DFT results

When the Sc-Pt-Ga compound Sc3Pt4Ga4 (Immm) is calculated with r2SCAN meta-GGA, the colour CIELAB (L*) is 78, the colour CIELAB (a*) is -1, the colour CIELAB (b*) is 1 and the colour CIELAB (C*) is 2.
We ran r2SCAN+U shifted to the HSE06 gap on krausite (KFe(SO4)2·H2O) and found that its refractive index at 589 nm (at 10° from c) is 1.65, its refractive index at 589 nm (nearly perpendicular to the bc plane) is 1.71 and its refractive index at 589 nm (along b) is 1.73. In experiments on it, the refractive index is 1.65 (krausite, at 589 nm, single value).
When FeI2Cl2 (Cmmm) is calculated with r2SCAN+U+rVV10, the net moment is 0.00 μB per atom.
When Ca3Ce2ThN6 (C2/m) is calculated with r2SCAN meta-GGA, the electron density of states mass is 15 m_e, the effective density of conduction states at 300 K is 1.4e+21 per cm³, the distance to the next conduction band is 0.01 eV, the hole mass is 3.4 m_e, the hole density of states mass is 5.2 m_e and the effective density of valence states at 300 K is 3e+20 per cm³.
When Ca2NiSi (Amm2) is calculated with r2SCAN meta-GGA, the states at the Fermi level is 0.39 per eV per atom.
When Rh2ZrGa (I4/mmm) is calculated with r2SCAN meta-GGA, the bulk modulus is 197 GPa.
When LiAgHfSe3 (lithium silver hafnium selenide) (P21/m) is calculated with r2SCAN meta-GGA, the nearest neighbours (Ag–Se) is 2.54 Å, the nearest neighbours (Hf–Se) is 2.62 Å and the nearest neighbours (Li–Se) is 2.69 Å.
When CaSnN2 (calcium tin nitride) (I-42d) is calculated with r2SCAN meta-GGA, the nearest neighbours (Sn–N) is 2.07 Å and the nearest neighbours (Ca–N) is 2.40 Å.
When Li3CoMnO6 (lithium cobalt manganese oxide) (C2) is calculated with r2SCAN+U, the net moment is 0.09 μB per atom.
We ran r2SCAN meta-GGA on Zn3In2O6 (zinc indium oxide) (R3m) and found that its mean electron mass is 0.21 electron masses.
We ran r2SCAN meta-GGA on RhSbO4 (Pnc2) and found that its field gradient Vzz (Rh) is 5.21 ×10²¹ V/m², its field gradient's asymmetry (Rh) is 0.00, its field gradient Vzz (Sb) is -9.21 ×10²¹ V/m², its field gradient's asymmetry (Sb) is 0.26, its quadrupole coupling size (Sb) is 121 MHz and its highest NQR line (Sb) is 35.8 MHz.
When BaAu4Ga2Al (R-3m) is calculated with r2SCAN meta-GGA, the mean Bader charge (Ba) is 1.31 e, the mean Bader charge (Au) is -1.04 e, the mean Bader charge (Ga) is 0.44 e and the mean Bader charge (Al) is 1.97 e.
We ran r2SCAN shifted to the HSE06 gap on CeNpO2Te (I4mm) and found that its calculated onset above band gap is 0.11 eV, its onset of direct absorption at 10 per μm is 2.99 eV, its direct absorption at 589 nm is 0.00 per μm and its efficiency of an ideal solar cell 0.5 μm thick by direct absorption is 12.9 %.
When CuZnAl (P21/m) is calculated with r2SCAN meta-GGA, the reflectance (450 nm) is 76 %, the reflectance (550 nm) is 71 %, the reflectance (633 nm) is 69 % and the reflectance (650 nm) is 69 %.
When K4IrO4 (potassium iridium oxide) (C2/m) is calculated with r2SCAN meta-GGA, the net moment is 0.00 μB per atom.
When NaTaS6 (Cc) is calculated with r2SCAN meta-GGA, the hole mass (along [10−1]) is 1.8 m_e, the hole mass (at 2° from [101]) is 4.7 m_e and the hole mass (along b) is 18 m_e.
We ran r2SCAN meta-GGA on the Sc-Ga compound ScGa4 (Imma) and found that its width of hyperbolic range is 0.00 eV and its mean interband ε2 from 800 to 2500 nm is 75.
We ran r2SCAN+rVV10 on BaIn2As2 (P21/m) and found that its hole mass (at 15° from [10−1]) is 0.42 m_e, its hole mass (along b) is 0.64 m_e and its hole mass (along [101]) is 1.2 m_e.
When BaH2SiP4O14 (P-1) is calculated with r2SCAN meta-GGA, the distance to the next valence band is 0.04 eV.
We ran r2SCAN+U on MgFeCr4O8 (magnesium iron chromium oxide) (Cm) and found that its site moments (Fe) is -3.31 μB.
We ran r2SCAN meta-GGA on LiGa (Fd-3m) and found that its reflectance (450 nm) is 59 %, its reflectance (550 nm) is 56 %, its reflectance (633 nm) is 54 % and its reflectance (650 nm) is 54 %.
We ran HSE06 hybrid DFT on BaCoPuS3 (barium cobalt plutonium sulfide) (Cmcm) and found that its calculated least direct gap is 0.49 eV.
When BaMnPuO6 (P-31c) is calculated with HSE06 hybrid DFT, the calculated band gap is 2.62 eV.
When the Ca-Ir-Zn compound CaIr2Zn5 (Immm) is calculated with r2SCAN meta-GGA, the resistivity times mean free path along worst axis is 15.8 ×10⁻¹⁶ Ω m².